gallium (R-3m), 3 GPa
functional: DFT-HSE06
lowest optical-branch frequency at the BZ center (negative for an imaginary mode): 33.12 cm-1